First-principles data

amorphous In-Ga oxide (In:Ga = 2:1), O atom (bonded to 3 In and 1 Ga; 3.75 Å from the defect) at an O vacancy holding one H (charge -1; as H on metal; the missing O was bonded to 3 In and 1 Ga; nearest metals In at 1.9 Å, Ga at 2.1 Å, In at 2.1 Å, In at 2.6 Å and In at 3.3 Å) by r2SCAN meta-GGA (remark: such values missed their lab check; a learned potential made the glass; the structure isn't a minimum in HSE06; it may ionize in a larger cell; metals trap two of the electrons, and in HSE06 such forms are almost never as stable as charge +1) -> quadrupole coupling C_Q of ¹⁷O 2.36 MHz, field-gradient asymmetry η 0.53
amorphous In-Ga-Zn oxide (In:Ga:Zn = 2:3:1), O atom (of a hydroxyl; neighbours Ga at 1.90 Å (which has 5 O), In at 2.09 Å (6 O); H at 0.983 Å; 0.98 Å from the defect) at interstitial H (charge +1; as a hydroxyl; nearest metals Ga at 2.5 Å, Ga at 2.6 Å, Ga at 2.6 Å, Zn at 2.7 Å and In at 2.8 Å) by LAK ΔSCF on r2SCAN geometries (remark: a learned potential made the glass; without the cell's charged background, about 0.2 eV higher per unit of positive charge) -> core-level O 1s binding-energy shift (relative to its element's mean in the defect-free film) 1.03 eV
the aqueous cleavage of the Si-N bond of SiF2-NH in the ring SiF2NH(SiH2NH)3 (a cluster model of silicon nitride) by OH⁻, 3 further explicit waters, etchant at 1 mol/L, associative path by ωB97M-V/C-PCM//B3LYP-D4 (remark: this method missed its lab check) -> Gibbs energy of the reactant complex relative to the separated reactants (25 °C) 28.2 kJ/mol, Gibbs energy of the first transition state relative to the separated reactants (Si-O forms, 25 °C) 43.5 kJ/mol, Gibbs energy of the first intermediate relative to the separated reactants (adduct, 25 °C) 27.1 kJ/mol, Gibbs energy of the second intermediate relative to the separated reactants (adduct, 25 °C) -45.3 kJ/mol, Gibbs energy of the third intermediate relative to the separated reactants (adduct, 25 °C) 3.9 kJ/mol, Gibbs energy of the fourth transition state relative to the separated reactants (Si-N breaks and H transfer, 25 °C) 15.0 kJ/mol
vacuum-separated HfO2 (101) slab containing 8 cation planes and constructed from the non-centrosymmetric orthorhombic structure (space group Pca2_1), P along c, 1 × (2 N for 3 O) on each face per 36 Å² cell, face signs from the as-cut P direction by r2SCAN on r2SCAN+rVV10 geometries (remark: not checked against measurements; the film left that phase as it relaxed, and what it became depends on the search; the bare film is only metastable) -> energy change from the bare film (per 3 O replaced by 2 N, taking up NH3 and giving off H2O, negative if favorable) 3.885 eV
amorphous In-Zn mixed oxide with a molar In-to-Zn ratio of 1:2, O atom (bonded to 1 In and 3 Zn; 3.13 Å from the defect) at an O vacancy holding one H (charge +1; as H on metal; the missing O was bonded to 2 In and 2 Zn; nearest metals Zn at 1.9 Å, In at 2.3 Å, Zn at 2.6 Å, In at 2.7 Å and Zn at 3.1 Å) by LAK on r2SCAN geometries (remark: such values missed their lab check; a learned potential made the glass) -> quadrupole coupling C_Q of ¹⁷O -3.04 MHz
CH4 adsorbed on bare rutile GeO2(110), coverage 0.93 per nm², intact by r2SCAN+rVV10 -> deformation energy of the surface 0.01 eV, deformation energy of the adsorbate 0.02 eV, interaction energy of the deformed adsorbate and surface -0.33 eV, nonlocal dispersion term of the adsorption energy -0.15 eV, zero-point energy change on adsorption 0.04 eV, highest harmonic wavenumber of the adsorbate 3143 cm-1
lone Na ad-atom on Ir(111) by RPBE (remark: the same calculation in r2SCAN+rVV10 missed its lab check on metal adatoms) -> adsorption energy from the free atom (negative if bound) -2.348 eV
β-Ga2O3 in #12, substitutional sulfur impurity at the oxygen site adjacent to a substitutional lithium impurity at the gallium site, charge +1, spin 1/2, on the Ga site with 4 O at a mean 1.84 Å and the O site with 3 Ga at a mean 1.91 Å, about C1 symmetry, nucleus: Ga with 5 O at 1.93 to 2.07 Å and 1 S at 2.38 Å, 2.38 Å from the atom with the most spin by DD-PBE0 on HSE06 geometries (remark: this charge is never the stable one; the sign means little, as η is near 1) -> quadrupole coupling eQVzz/h of ⁶⁹Ga 8.81 MHz